Simulation summary

Crystal & System & Functional & Remark & ¹¹⁵In nuclear quadrupole coupling constant (C_Q) [MHz] \\
\hline
amorphous-phase InGaZnO$_{4}$ & In atom (bonded to 5 O at 2.05 to 2.20 Å), defect-free, quenched sample 3 & LAK on r2SCAN geometries & such values missed their lab check, which had only other elements; a learned potential made the glass & 166 \\